First-principles data

Within PBEsol, Sc2H2O2SeS [Pm, monoclinic] (remark: without LO-TO splitting) is found to have a highest optical phonon frequency at Γ of 3087 cm^-1.
RbLiBr2 [Immm, orthorhombic] (+1.5% uniaxial deformation along [100]) was studied in PBEsol (remark: without LO-TO splitting), where its highest optical phonon frequency at Γ equals 368 cm^-1.